{"formula": "baddeleyite (zirconium(IV) oxide)", "case": "Mo on the Zr site, charge 0, spin 1, about C1 symmetry, nucleus: Zr with 7 O at 2.05 to 2.28 Å, 3.43 Å from the atom with the most spin", "xc": "PBEsol on HSE06 geometries", "remark": "not checked against measurements", "quadrupole coupling eQVzz/h of ⁹¹Zr [MHz]": -20.7}